DFT (r2SCAN) gives Zr3Sn4Sb2 (C2) a ρ of 8.04 g/cc, an E_compound − E_competing phases of 20 meV/atom, a cohesive energy per atom of 4.40 eV per atom and a density of states at the Fermi level of 0.33 per eV per atom.
DFT (r2SCAN) predicts that Sr2Au6Ge3 (P-62m) has a ρ of 10.90 g/cc, an E_compound − E_competing phases of 22 meV/atom, a cohesive energy per atom of 3.72 eV per atom and a density of states at the Fermi level of 0.42 per eV per atom.
DFT (r2SCAN) predicts that Tm4PdTl (F-43m) has a ρ of 10.64 g/cc, an E_compound − E_competing phases of -8 meV/atom and a density of states at the Fermi level of 0.94 per eV per atom.
r²SCAN+U predicts that SrMn(SeO3)2 (P21/c) has a ρ of 4.14 g/cc and an E_compound − E_competing phases of -5 meV/atom.
DFT (r2SCAN) predicts that Al9Si2O16(BO3) (Cm) has a ρ of 3.12 g/cc, an E_compound − E_competing phases of 12 meV/atom and a cohesive energy per atom of 6.48 eV per atom.
r²SCAN+rVV10 gives Na2H4TeO6 (C2/c) a ρ of 3.48 g/cc, an E_compound − E_competing phases of -29 meV/atom and a cohesive energy per atom of 3.79 eV per atom.
r²SCAN+rVV10 gives reidite (ZrSiO4) a ρ of 5.18 g/cc, an E_compound − E_competing phases of 54 meV/atom and a cohesive energy per atom of 7.12 eV per atom. In the lab, ZrSiO4 (I41/a) shows a density of 5.19 g/cm³ (scheelite type).
DFT (r2SCAN) predicts that KZr5S8 (C2/m) has a ρ of 4.03 g/cc, an E_compound − E_competing phases of 34 meV/atom, a cohesive energy per atom of 5.61 eV per atom and a density of states at the Fermi level of 0.44 per eV per atom.
r²SCAN+rVV10 gives ordered In0.75Ga0.25P (P-43m) a ρ of 4.64 g/cc, an E_compound − E_competing phases of 18 meV/atom and a cohesive energy per atom of 3.52 eV per atom.
optB86b-vdW gives Rb2GeBr2F4 (I4/mmm) a ρ of 3.58 g/cc and an E_compound − E_competing phases of 39 meV/atom.
DFT (r2SCAN) gives ZrTa2C3 (Immm) a ρ of 11.60 g/cc, an E_compound − E_competing phases of 11 meV/atom, a cohesive energy per atom of 8.22 eV per atom and a density of states at the Fermi level of 0.27 per eV per atom.
r²SCAN+rVV10 predicts that AgCd2GaSe4 (Cm) has a ρ of 5.64 g/cc, an E_compound − E_competing phases of 50 meV/atom and a cohesive energy per atom of 3.03 eV per atom. Experiment gives AgCd2GaSe4 (orthorhombic wurtzite superstructure) a density of 5.763 g/cm³ (calculated from lattice parameters).
r²SCAN+rVV10 predicts that CdIn2Se2S2 (F-43m) has a ρ of 5.43 g/cc, an E_compound − E_competing phases of 16 meV/atom and a cohesive energy per atom of 3.33 eV per atom.
DFT (r2SCAN) predicts that Sc5TaC4 (C2/m) has a ρ of 5.07 g/cc, an E_compound − E_competing phases of -1 meV/atom, a cohesive energy per atom of 6.53 eV per atom and a density of states at the Fermi level of 0.31 per eV per atom.
r²SCAN+rVV10 gives Cu2ZnGeTeS3 (P1) a ρ of 5.02 g/cc, an E_compound − E_competing phases of 48 meV/atom and a cohesive energy per atom of 3.66 eV per atom.
DFT (r2SCAN) gives SmVO4 (I41/amd) a ρ of 5.23 g/cc and an E_compound − E_competing phases of -233 meV/atom.